Task: estimate the RPBE ΔSCF on r2SCAN+rVV10 geometries result for a surface Mo atom (bonded to 10 Mo, and to W of the adsorbate; level with the adsorbate-free surface's top heavy atom) beside the adsorbed product of the step WF5* → WF4* + F* (earlier: WF6 dissociates at its bond to F) on uncovered (110) face of molybdenum (at a coverage of 0.89/nm²) (remark: its lab check passed, but had no case like this; the product may have lower forms).
Answer: Mo 3d5/2 core-electron binding energy (CEBE) from EF on a scale anchored to one measured line 227.58 eV and Mo 3d5/2 core-level shift with respect to the substrate line -0.32 eV